Computed values

## gas-phase dissociative ionization e⁻ + Hf(NMe2)3(OiPr) → Hf(NMe2)3⁺ + OiPr + 2 e⁻
r2SCAN-D4//ωB97X-D3(BJ) results
remark: not checked against measurements
thermochemical threshold E_th(0 K): 10.39 eV